Simulation summary

The removal of one surface atom as PBr3(g) on initially bare (110)-oriented InP after a surface uptake of 2.0 × 10¹⁴ HBr/cm² (1.47 nm² supercell) was studied in RPBE//r2SCAN+rVV10 (remark: not checked against measurements; an upper bound), where its removal energy (at the easiest site found, with any ligands taken from the surface) equals 3.98 eV.
Within rev-vdW-DF2//r2SCAN+rVV10, the removal of one surface atom as RuO4(g) on initially unpassivated RuAl(110) with oxygen adsorbed to an areal density of 16.0 atoms/nm² (1.00 nm² supercell) (remark: not checked against measurements; a rebuilt layer, which a real surface needn't reach; an upper bound; r2SCAN+rVV10's magnetism here may be an artefact) is found to have a removal energy (at the easiest site found, with any ligands taken from the surface) of 17.43 eV.
Within HSE06//r2SCAN+rVV10, the removal of one surface atom as LaCl3(g) on hydroxylated hexagonal La2O3(0001) (rearranged, surface OH) with 5.0 HCl/nm² adsorbed (1.20 nm² supercell) (remark: not checked against measurements; a rebuilt layer, which a real surface needn't reach; an upper bound) is found to have a removal energy (at the easiest site found, with any ligands taken from the surface) of 3.44 eV.
The removal of one surface atom as SiBr3(g) on initially bare Si0.5Ge0.5(100), with buckled dimers (p(2×2)), after adsorbing 8.2 Br per nm² (1.23 nm² supercell) was studied in rev-vdW-DF2//r2SCAN+rVV10 (remark: not checked against measurements; a rebuilt layer, which a real surface needn't reach; an upper bound; one random arrangement of the alloy), where its removal energy (at the easiest site found, with any ligands taken from the surface) equals 2.08 eV.
The removal of one surface atom as SO2(g) on MoS2 monolayer after replacement of 0.7 S/nm² with 2 O per S (1.40 nm² supercell) was studied in RPBE//r2SCAN+rVV10 (remark: not checked against measurements; an upper bound), where its removal energy (at the easiest site found, with any ligands taken from the surface) equals 3.44 eV.
The removal of one surface atom as CF4(g) on 4H-SiC(0001), with one H on each top Si atom, after adsorbing 6.1 HF per nm² (0.98 nm² supercell) was studied in rev-vdW-DF2//r2SCAN+rVV10 (remark: not checked against measurements; a rebuilt layer, which a real surface needn't reach; an upper bound; on the hexagonally stacked one of this polytype's two terraces), where its removal energy (at the easiest site found, with any ligands taken from the surface) equals 9.38 eV.
Within rev-vdW-DF2//r2SCAN+rVV10, the removal of one surface atom as GaF3(g) on rearranged form of fluorinated β-Ga2O3(010), with terminal F and bridging F, after adsorbing 0.7 HF per nm² (1.37 nm² cell) (remark: not checked against measurements; a rebuilt layer, which a real surface needn't reach; an upper bound) is found to have a removal energy (at the easiest site found, with any ligands taken from the surface) of 3.39 eV.
Within rev-vdW-DF2//r2SCAN+rVV10, the removal of one surface atom as AlCl2(g) on initially unpassivated aluminum (110) surface with chlorine adsorbed to an areal density of 13.3 atoms/nm² (0.90 nm² supercell) (remark: not checked against measurements; a rebuilt layer, which a real surface needn't reach; an upper bound) is found to have a removal energy (at the easiest site found, with any ligands taken from the surface) of 2.52 eV.
Within r2SCAN+rVV10, the removal of one surface atom as H2O(g) on initially bare ZrO2(-111) (monoclinic phase) + 6.8 HCl/nm² adsorbed (1.33 nm² supercell) (remark: not checked against measurements; a rebuilt layer, which a real surface needn't reach; an upper bound) is found to have a removal energy (at the easiest site found, with any ligands taken from the surface) of 1.33 eV.
Within r2SCAN+rVV10, the removal of one surface atom as CuCl(g) on initially unpassivated copper (100) surface with chlorine adsorbed to an areal density of 15.8 atoms/nm² (1.01 nm² supercell) (remark: not checked against measurements; a rebuilt layer, which a real surface needn't reach; an upper bound) is found to have a removal energy (at the easiest site found, with any ligands taken from the surface) of 2.71 eV.
The removal of one surface atom as SiCl4(g) on Si(110), with one H on each top Si atom, after replacing 7.2 H per nm² by Cl (1.25 nm² cell) was studied in HSE06//r2SCAN+rVV10 (remark: not checked against measurements; an upper bound), where its removal energy (at the easiest site found, with any ligands taken from the surface) equals 3.58 eV.
Within r2SCAN+rVV10, the removal of one surface atom as ZnCl2(g) on initially pristine wurtzite-phase ZnO (10-10) after 1 O → 2 Cl exchange at 6.0 O per nm² (1.34 nm² supercell) (remark: not checked against measurements; an upper bound) is found to have a removal energy (at the easiest site found, with any ligands taken from the surface) of 2.76 eV.
The removal of one surface atom as NF3(g) on initially unpassivated TiN(100) with fluorine adsorbed to an areal density of 8.4 atoms/nm² (0.71 nm² supercell) was studied in r2SCAN+rVV10 (remark: not checked against measurements; an upper bound), where its removal energy (at the easiest site found, with any ligands taken from the surface) equals 13.77 eV.
The removal of one surface atom as SiF4(g) on β-Si3N4(0001) precovered with 6.0 F nm⁻² and 6.0 NH nm⁻², with a further 2.7 HF nm⁻² adsorbed (1.50 nm² supercell) was studied in HSE06//r2SCAN+rVV10 (remark: not checked against measurements; a rebuilt layer, which a real surface needn't reach; an upper bound), where its removal energy (at the easiest site found, with any ligands taken from the surface) equals -0.47 eV.
Within RPBE//r2SCAN+rVV10, the removal of one surface atom as SnF4(g) on fluorinated rutile SnO2(110) (4.7 terminal F/nm², 4.7 bridging F/nm²) after replacement of 0.8 O/nm² with 2 F each (1.29 nm² supercell) (remark: not checked against measurements; a rebuilt layer, which a real surface needn't reach; an upper bound; sensitive to the slab's thickness) is found to have a removal energy (at the easiest site found, with any ligands taken from the surface) of 3.74 eV.
The removal of one surface atom as NiBr2(g) on initially unpassivated NiAl(110) with bromine adsorbed to an areal density of 8.7 atoms/nm² (0.92 nm² supercell) was studied in rev-vdW-DF2//r2SCAN+rVV10 (remark: not checked against measurements; an upper bound), where its removal energy (at the easiest site found, with any ligands taken from the surface) equals 4.30 eV.
The removal of one surface atom as GaF3(g) on initially unpassivated GaN(10-10) with fluorine adsorbed to an areal density of 12.2 atoms/nm² (0.99 nm² supercell) was studied in HSE06//r2SCAN+rVV10 (remark: not checked against measurements; a rebuilt layer, which a real surface needn't reach; an upper bound), where its removal energy (at the easiest site found, with any ligands taken from the surface) equals 3.44 eV.
Within RPBE//r2SCAN+rVV10, the removal of one surface atom as AgBr(g) on initially unpassivated silver (100) surface with bromine adsorbed to an areal density of 3.0 atoms/nm² (1.33 nm² supercell) (remark: not checked against measurements; an upper bound) is found to have a removal energy (at the easiest site found, with any ligands taken from the surface) of 1.99 eV.
Within RPBE//r2SCAN+rVV10, the removal of one surface atom as NH3(g) on initially bare (10-10)-oriented AlN after a surface uptake of 3.2 × 10¹⁴ HBr/cm² (0.93 nm² supercell) (remark: not checked against measurements; an upper bound) is found to have a removal energy (at the easiest site found, with any ligands taken from the surface) of 4.77 eV.
Within r2SCAN+rVV10, the removal of one surface atom as HfCl4(g) on Cl-substituted a-HfO2 (initially bare, 7.5 O nm⁻² replaced, 2 Cl for each) (1.20 nm² supercell) (remark: not checked against measurements; a rebuilt layer, which a real surface needn't reach; an upper bound; one patch of a glass that a learned potential made; the slab may be too thin) is found to have a removal energy (at the easiest site found, with any ligands taken from the surface) of 1.07 eV.
The removal of one surface atom as MgF2(g) on initially bare MgO(100), after adsorbing 2.8 HF per nm² (1.41 nm² cell) was studied in HSE06//r2SCAN+rVV10 (remark: not checked against measurements; a rebuilt layer, which a real surface needn't reach; an upper bound), where its removal energy (at the easiest site found, with any ligands taken from the surface) equals 3.81 eV.
Within rev-vdW-DF2//r2SCAN+rVV10, the removal of one surface atom as RuOF4(g) on Ru(0001), with a quarter layer of O in hcp hollows (2×2), after adsorbing 23.8 F per nm² (1.01 nm² cell) (remark: not checked against measurements; a rebuilt layer, which a real surface needn't reach; an upper bound) is found to have a removal energy (at the easiest site found, with any ligands taken from the surface) of 3.55 eV.
Within RPBE//r2SCAN+rVV10, the removal of one surface atom as CH2(g) on diamond(100)(2×1) + 4.0 H/nm², adsorbed on the bare symmetric-dimer surface (1.01 nm² supercell) (remark: not checked against measurements; an upper bound; its electronic state is in doubt; r2SCAN+rVV10's magnetism here may be an artefact) is found to have a removal energy (at the easiest site found, with any ligands taken from the surface) of 9.58 eV.
The removal of one surface atom as H2O(g) on restructured amorphous SiO2 surface bearing OH groups following uptake of 0.7 HF per nm² (1.45 nm² supercell) was studied in HSE06//r2SCAN+rVV10 (remark: not checked against measurements; a rebuilt layer, which a real surface needn't reach; an upper bound; one patch of a glass that a learned potential made), where its removal energy (at the easiest site found, with any ligands taken from the surface) equals 0.87 eV.